{"formula": "AuBi2FS3", "sg": "P21/m, #11", "xc": "PBEsol", "mean Au-site bond distance (CN = 8) [Å]": 2.956}